Compound & Space group & Method & Formation energy [eV/atom] & measured \\
\hline
cesium silver bismuth chloride double perovskite & Fm3̄m & r²SCAN+rVV10 & -1.6 & - \\
KHoTi₂O₆ & Pmc2₁ & DFT (PBEsol) & -3.1 & - \\
monoclinic InGaO₃ & C2/m & HSE06 hybrid DFT & -1.8 & - \\
BaHgSbH & P3m1 & HSE06 hybrid DFT & -0.6 & - \\
KBa(N₃)₂F & I4/mcm & r²SCAN+rVV10 & -0.8 & - \\
BaHSBr & R3m & r²SCAN+rVV10 & -1.6 & - \\
RbInBr₂ & Amm2 & r²SCAN+rVV10 & -1.3 & - \\
Dy₂HgSn₂ & P4/mbm & r2SCAN meta-GGA & -0.6 & - \\
Ni₂CuCdN & P4/mmm & r2SCAN meta-GGA & 0.0 & - \\
rubidium tantalate & P4mm & r2SCAN meta-GGA & -2.8 & - \\
Zr3TcOs2 & Immm & r2SCAN meta-GGA & -0.6 & - \\
Ca₂HfZrN₄ & R3̄m & r2SCAN meta-GGA & -1.8 & - \\
LiCoAl2 & Fm-3m & DFT (PBEsol) & -0.4 & - \\
MgAu₂O₄ & C2/c & r2SCAN meta-GGA & -1.0 & - \\
TaNb₂O₃ & P4₂/mmc & r2SCAN meta-GGA & -2.2 & - \\
LuYRh₂ & Fm3̄m & DFT (PBE) & -0.9 & - \\
chalcopyrite ZnSiAs2 & I-42d & r2SCAN meta-GGA & -0.3 & formation enthalpy -92.9 kJ/mol \\
GeO2 & Ama2 & r²SCAN+rVV10 & -1.8 & GeO2 (phase not stated): formation enthalpy -538 kJ/mol (298 K) \\
SrMn₂Sb₂ & P3̄m1 & r²SCAN+rVV10 & -0.7 & - \\
lanthanum yttrium oxide & R3c & DFT (PBE) & -3.5 & - \\
LaReSi & P4/nmm & DFT (PBEsol) & -0.4 & - \\
K₂Lu₂HfO₆ & C2/m & r²SCAN+rVV10 & -3.3 & - \\
SrLaPt₂Si₂ & P6̄m2 & r2SCAN meta-GGA & -1.1 & - \\
K₂HgTe₂ & C2/m & r²SCAN+rVV10 & -0.8 & - \\
Tl₂SnS₂ & Fddd & r2SCAN meta-GGA & -0.4 & - \\
Lu₃B₂N₂ & R3̄m & r2SCAN meta-GGA & -1.5 & - \\
Ga₂I₃ & R3̄ & r²SCAN+rVV10 & -0.4 & - \\
InSbTe₃ & P2₁/m & r²SCAN+rVV10 & -0.3 & - \\
CaPdH₂ & P4/mmm & r2SCAN meta-GGA & -0.6 & - \\
CsAg2PS4 & C2 & DFT (PBEsol) & -0.5 & - \\
Li₃VS₄ & P4̄3m & r2SCAN meta-GGA & -1.3 & - \\
CsLi2P & Pmmn & r2SCAN meta-GGA & -0.7 & - \\